Task: estimate the mTASK result for AlScSrTeSe3 (No. 39).
Answer: me* 5.66 m_e

Q: What does r2SCAN meta-GGA give for MgCa3Te4 (No. 215)?
A: The me* is 0.33 m_e.

Q: What does mBEEF give for HfSeH2 (No. 160) (remark: doubtful)?
A: The me* is 0.33 m_e.

Task: estimate the r2SCAN meta-GGA result for CdBaOTe (No. 186).
Answer: me* 0.21 m_e